Computed values

| formula | space group | case | functional | remark | result |
|---|---|---|---|---|---|
| TiSi | Pnma | freestanding 0.54 nm thick membrane with (010) surface orientation, made, 3-layer slab | RPBE on rescaled r2SCAN geometries | - | electronic density of states at the Fermi energy, N(EF) 0.400 states/(eV atom) |
| IrSi | Pnma | disorder due to antisite defects, LRO parameter 0.76, ordered = 1, random = 0 | r2SCAN on PBEsol geometries | the lattice partly rebuilt itself on relaxing; a cell changed shape, which a film might not allow | electronic density of states at the Fermi energy, N(EF) 0.30 states/(eV atom); energy per atom relative to the perfect crystal 0.242 eV/atom |
| MoP | P-6m2 | freestanding 3.98 nm thick membrane with (0001) surface orientation, made, 25 atomic planes, top and bottom surfaces terminated by molybdenum | PBEsol + non-self-consistent spin-orbit coupling on rescaled r2SCAN geometries | - | electronic density of states at the Fermi energy, N(EF) 0.478 states/(eV atom) |
| NiSi | Pnma | freestanding 1.17 nm thick membrane with (010) surface orientation, made, 7 layers of atoms, upper face decorated with ordered oxygen adatoms at an areal density of 3.5 nm⁻² | RPBE on rescaled r2SCAN geometries | - | Fermi-level DOS normalized per conductor atom 0.371 states/(eV atom) |